First-principles data

Q: What does r2SCAN give for a (001) slab of thallium manganese chloride (TlMnCl3) in Pnma (7.2 Å slab)?
A: The surface energy is 0.16 J/m2.

Q: What does PBEsol give for a (110) slab of Mg3PtPd2 in P4/mmm (12.7 Å slab)?
A: The density of states within about 0.2 eV of the Fermi level is 0.399 states/eV per atom.